[PBEsol, harmonic] NaRuAs in P4/nmm: lowest Γ-point optical phonon frequency (PBEsol, negative if imaginary) = 140 cm⁻¹, GGA-PBEsol frequency of the top Gamma-point phonon excluding the LO shift = 269 cm⁻¹, lowest cell-doubling zone-boundary phonon frequency from PBEsol (imaginary frequencies given as negative) = 33 cm⁻¹, PBEsol frequency of the most unstable phonon mode (negative, or 0 if no mode is unstable) = 0 cm⁻¹, maximum lattice vibrational frequency at the PBEsol level = 278 cm⁻¹, PBEsol mean phonon frequency ⟨ω⟩ = 179 cm⁻¹
[DFT (r2SCAN)] TaNbSn in I4/mmm: E_form = -0.05 eV per atom